First-principles data

Pt5S4 in P21/c, #14 was studied in r2SCAN meta-GGA, where its ΔHf equals -0.41 eV per atom. Within r2SCAN meta-GGA, Al3Pd4La2Ca in P-4m2, #115 is found to have a plasma energy ħω_p of 3.56 eV, a root-mean-square Fermi velocity of 3.74 ×10⁵ m/s, a ρ·λ of 16.0 ×10⁻¹⁶ Ω m², a min. plasma freq. of 2.48 eV, a maximum plasma frequency of 3.99 eV and a resistivity × MFP along the best axis of 12.3 ×10⁻¹⁶ Ω m². Within r2SCAN meta-GGA, In4Mo in Im-3m, #229 is found to have a real part ε1 of the complex permittivity for 633 nm light of 20 and an imaginary part of the dielectric function at 633 nm of 17. Within r2SCAN shifted to the HSE06 gap, NiNa2KO2 in P21/c, #14 is found to have a static index of refraction (electronic only) of 1.74, an optical dielectric constant of 3.03, an optical constant n at 589 nm of 1.79, an optical anisotropy Δn in the long-wavelength limit of 0.050, a birefringence (λ = 589 nm) of 0.057 and an Abbe number (νd) of 21. Within r2SCAN+rVV10, ZrInTe2 in P-3m1, #164 is found to have an avg. Bader charge (In) of 0.47 e, an avg. Bader charge (Zr) of 1.64 e and an avg. Bader charge (Te) of -1.05 e. InPaB2O6 in C2/c, #15 was studied in r2SCAN meta-GGA, where its ΔE_hull equals 97 meV per atom, its energy of cohesion equals 6.51 eV per atom, its density equals 5.69 g/cm^3 and its energy of formation including the spin-orbit interaction equals -2.699 eV per atom. Within r2SCAN meta-GGA, Pt3Ta in Pmmn, #59 is found to have an interband contribution to ε2 at 0.5 eV of 34, an interband contribution to ε2 at 0.75 eV of 27, an interband contribution to ε2 at 1 eV of 27, an interband contribution to ε2 at 1.25 eV of 25, an interband contribution to ε2 at 1.5 eV of 25 and an interband contribution to ε2 at 2 eV of 22. Within r2SCAN meta-GGA, In3AgBa in Cmcm, #63 is found to have an interband contribution to ε2 at 0.5 eV of 52, an interband contribution to ε2 at 0.75 eV of 40, an interband contribution to ε2 at 1 eV of 27, an interband contribution to ε2 at 1.25 eV of 22, an interband contribution to ε2 at 1.5 eV of 21 and an interband contribution to ε2 at 2 eV of 14. Within r2SCAN+SOC, Zr2Ca3O7 in Cmcm, #63 is found to have a valence-band spin splitting of 0.00 meV, a coefficient α of the SOC-induced valence-band spin splitting of 0.00 eV Å, a spin splitting of the conduction band of 0.00 meV and a conduction-band spin-splitting constant α of 0.00 eV Å. Pu3CeK4S8 in R-3m, #166 was studied in r2SCAN+rVV10, where its dNN(Pu–S) equals 2.82 Å, its dNN(Ce–S) equals 2.85 Å and its dNN(K–S) equals 3.18 Å. Within r2SCAN meta-GGA, IrSrBN in P4/nmm, #129 is found to have a real part ε1 of the complex permittivity for 633 nm light of 1.1 and an imaginary part of the dielectric function at 633 nm of 11. Within r2SCAN meta-GGA, Sr4NiRh2C5 in C2/m is found to have a bulk modulus B of 74 GPa.